DFT results

At the PBEsol ΔSCF on r2SCAN+rVV10 geometries level, a surface Si atom (bonded to 3 Ge, and to O of the adsorbate; 1.6 Å below the adsorbate-free surface's top heavy atom) beside adsorbed atomic O on bare Si0.5Ge0.5(100) slab with surface dimers buckled in a p(2 × 2) pattern (θ = 0.82 nm⁻²) (remark: one random arrangement of the alloy; a bond of the surface opens) shows a Si 2p3/2 core ionization energy (relative to the vacuum level of the surface with no adsorbate, calibrated using one experimental peak) of 104.94 eV and a silicon 2p3/2 core-electron binding energy shift (ΔCEBE) from the same level in the substrate of 0.65 eV.
At the r2SCAN ΔSCF on r2SCAN+rVV10 geometries level, a Si atom (bonded to 3 H and N, and to 2 Cu of the surface) of intact adsorbed SiH3(NEt2) on bare Cu(111) (coverage 1.14 per nm²) (remark: its lab check passed, but had no case like this) shows a Si 2p3/2 core-level binding energy relative to E_F (calibrated against one experimental peak) of 100.58 eV.
At the HSE06 ΔSCF on r2SCAN+rVV10 geometries level, a surface Si atom (bonded to H and 3 N; 0.2 Å below the adsorbate-free surface's top heavy atom) beside reacted H2 (split into H (on N) and H (on Si)) on bare (0001)-oriented β-Si3N4 surface (θ = 0.67 nm⁻²) (remark: its lab check passed, but had no case like this; the surface is metastable, as it has a lower form; other products may be lower) shows a Si 2p3/2 core ionization energy (relative to the vacuum level of the surface with no adsorbate, calibrated using one experimental peak) of 106.07 eV and a silicon 2p3/2 core-electron binding energy shift (ΔCEBE) from the same level in the substrate of -0.74 eV.
According to r2SCAN ΔSCF on r2SCAN+rVV10 geometries, a Si atom (in C8H20N2Si; bonded to 2 N, and to 2 Ir of the surface) of reacted SiH2(NEt2)2 (split into C8H20N2Si (on Ir) and 2 × H (on Ir)) on bare Ir(111) slab (θ = 0.63 nm⁻²) (remark: its lab check passed, but had no case like this; other products may be lower) has a Si 2p3/2 core-level binding energy relative to E_F (calibrated against one experimental peak) of 100.29 eV.
At the HSE06 ΔSCF on r2SCAN+rVV10 geometries level, a Si atom (in Cl5Si2; bonded to 2 Cl and Si, and to S of the surface) of the adsorbed product of the step S-H* + Si2Cl6 → S-Si(SiCl3)Cl2* + HCl (SiCl3 = trichlorosilyl) on zinc-blende ZnS(110) at 1 ML H2S (one per top Zn), a third of it split into SH and H (θ = 0.82 nm⁻²) (remark: its lab check passed, but had no case like this; the surface is metastable, as it has a lower form; the product may have lower forms) shows a Si 2p3/2 core ionization energy (relative to the vacuum level of the surface with no adsorbate, calibrated using one experimental peak) of 107.09 eV.
At the RPBE ΔSCF on r2SCAN+rVV10 geometries level, a Si atom (bonded to 3 Cl and Si; one of 2 alike) of intact adsorbed Si2Cl6 on bare W(110) slab (θ = 0.88 nm⁻²) (remark: its lab check passed, but had no case like this; at best metastable, as a reacted form is lower) shows a Si 2p3/2 core-level binding energy relative to E_F (calibrated against one experimental peak) of 102.41 eV.
At the r2SCAN ΔSCF on r2SCAN+rVV10 geometries level, a surface Si atom (bonded to 3 C, and to F of the adsorbate; 0.1 Å below the adsorbate-free surface's top heavy atom) beside reacted F2 (split into F (on Si) and HF (with H from the slab, with no bond to the surface)) on hydrogen-terminated 4H-SiC(0001) with a single Si–H bond on every outermost Si atom (θ = 1.02 nm⁻²) (remark: other products may be lower) shows a Si 2p3/2 core ionization energy (relative to the vacuum level of the surface with no adsorbate, calibrated using one experimental peak) of 106.46 eV, a silicon 2p3/2 core-electron binding energy shift (ΔCEBE) from the same level in the substrate of 0.83 eV, a Si 2p3/2 initial-state shift vs. the substrate line of 0.43 eV and a Si 2p3/2 XPS shift due to final-state effects, measured from the substrate's own peak of 0.40 eV.
According to r2SCAN ΔSCF on r2SCAN+rVV10 geometries, a Si atom (in Cl3Si; bonded to 3 Cl, and to O of the surface) of the adsorbed product of the step Si2Cl6 → SiCl3* + SiCl3* (SiCl3 = trichlorosilyl) on clean rutile TiO2(110) surface (θ = 0.87 nm⁻²) (remark: its lab check passed, but had no case like this; the product may have lower forms) has a Si 2p3/2 core ionization energy (relative to the vacuum level of the surface with no adsorbate, calibrated using one experimental peak) of 108.81 eV.